Calculated properties

Calculations on the reaction O-H* + Hf(NMe2)4 → O-Hf(NMe2)3* + HNMe2 (Hf(NMe2)4 = tetrakis(dimethylamido)hafnium) at a full inhibitor layer of chlorotrimethylsilane (bound by SiMe3Cl + H* → SiC3H9* + HCl; 2.5 per nm²) on amorphous HfO2 with 6.7 OH per 100 Å² of surface (cell footprint 1.19 nm²) with optB88-vdW//r²SCAN+rVV10 (remark: not checked against measurements; a surface atom is drawn up, over an unknown barrier; one patch of a glass that a learned potential made) yield an energy change of reaction from isolated reactants to adsorbed products of -0.92 eV and a ΔEr for non-interacting reactants going to non-interacting products of -0.39 eV. Calculations on an ordered monolayer of the thiol C8H18S (R-SH → RS* + ½ H2, R = octyl) on pristine Ag(111) (packing density 5.56 molecules/nm², 2 per supercell) with BEEF-vdW on rev-vdW-DF2 geometries (remark: not checked against measurements) yield a work function of the unfunctionalized surface of 4.65 eV. Calculations on one Ir atom on free-standing graphene with a divacancy whose 4 rim atoms are each terminated by one H with rev-vdW-DF2 on r²SCAN+rVV10 geometries (remark: the same calculation in r2SCAN+rVV10 missed its lab check; a lower state that displaces an atom of the sheet isn't counted) yield a binding energy at the most stable site, relative to the free atom (positive = bound) of 4.27 eV and an energy of the most strongly bound site measured from the adatom state on the pristine sheet of -2.76 eV. Calculations on the gas-phase dissociation AlH3(thf) → AlH2(thf) + H (thf: tetrahydrofuran) with ωB97M-V//ωB97X-D3(BJ) (remark: not checked against measurements) yield an energy required to break the bond at T = 0 K of 3.80 eV. With r²SCAN+rVV10//rev-vdW-DF2, we obtain for CH3CH2C(O)CCCHCHCH* + O* -> CH3CH2C(O)CCCHCHC* + OH* on Mo (321) (remark: the same calculation in rev-vdW-DF2 missed its lab check) a ΔE‡ from the separately adsorbed reactants of 1.49 eV. With rev-vdW-DF2//r²SCAN+rVV10, we obtain for ZrCp(NMe2)3 adsorbed on Ge(100)-(2×1), with one Cl on each dimer atom (coverage 0.78 per nm², intact) (remark: not checked against measurements; the gap nearly closes, so it's sensitive to the cell and method; at best metastable, as a reacted form is lower in r2SCAN+rVV10) an adsorption energy (negative if bound) of -0.66 eV. Calculations on N at an interstitial site adjacent to O at an interstitial site (N_{i}–O_{i}) in diamond cubic elemental silicon (Fd-3m) (charge 0, spin 1/2, about Cs symmetry, nucleus: Si with 1 O at 1.64 Å, 1 N at 1.74 Å and 2 Si at 2.32 to 2.33 Å, 2.94 Å from the atom with the most spin) with DD-PBE0 on HSE06 geometries (remark: this charge is never the stable one) yield a site spin magnetisation (Voronoi-cell integration) of 0.013 electrons. With LAK on r²SCAN geometries, we obtain for an O atom (bonded to 1 In, 1 Ga and 1 Zn; 3.51 Å from the defect) at interstitial H (charge -1; as H on metal; nearest metals Zn at 1.6 Å, Ga at 1.8 Å, Zn at 2.8 Å, Zn at 2.9 Å and Ga at 2.9 Å) in non-crystalline In–Ga–Zn oxide with [In]:[Ga]:[Zn] = 1:3:2 (remark: such values missed their lab check; a learned potential made the glass; usually not the lowest form at this charge) a nuclear quadrupole coupling constant C_Q of ¹⁷O of 4.41 MHz. Calculations on thermal ALD of Mo3Si on Si-terminated Mo3Si(110) using MoBr4, SiHCl3 and H2 in sequence (doses: 10 Pa for 2 s then 100 Pa for 10 s then 100 Pa for 10 s, with 5 s purges) with a mean-field microkinetic model on optB88-vdW//rev-vdW-DF2 (worse than guessing on published processes) (remark: this model missed its lab check; growth from the precursor alone may be false) yield a lowest deposition temperature within the ALD window, scanned from 50 to 400 °C of 150 °C and a T_max of the ALD window (temperature scan from 50 to 400 °C) of 175 °C. Calculations on W incorporated on the In sublattice (W_{In}) in ZB indium monophosphide (q = +1, S = 2/2, without phonon–carrier scattering, n_def = 1×10²⁰ cm⁻³) with PBEsol (partly with r²SCAN force constants) + T-matrix and Boltzmann transport (remark: the same calculation in r2SCAN missed its lab check on dopants that give free carriers; the defect's scattering is probably a little low; leaves out scattering by the defect's spin or reorientation) yield a mean phonon-defect scattering rate at 0.5 THz (force-constant perturbation only) of 0.014 ns⁻¹, a mean phonon-defect scattering rate at 1 THz (force-constant perturbation only) of 0.78 ns⁻¹, a mean phonon-defect scattering rate at 1.5 THz (force-constant perturbation only) of 16 ns⁻¹, a mean phonon-defect scattering rate at 2 THz (force-constant perturbation only) of 50 ns⁻¹ and a mean phonon-defect scattering rate at 3 THz (force-constant perturbation only) of 7.0 ns⁻¹. Calculations on an additional rhodium atom in the amorphous Si3N4 matrix (total charge +1, sample mean over the set of cells) with PBEsol on r²SCAN geometries (remark: not checked against measurements; a learned potential made the glass; the guest binds to a flaw of the glass in some cells; a lower path may be missing) yield a migration energy barrier to a distance of 10 Å, referenced to the lowest site of 3.54 eV. Calculations on Al(CH3O)Cl2 surface species on an Al3Ta(110) slab with aluminum termination with rev-vdW-DF2 (remark: this method missed its lab check) yield an adsorption energy E_ads (negative = bound) of -2.83 eV and a ΔEf (vs. Al(s), CH4(g), H2O(g), HCl(g), H2(g)) of -4.46 eV.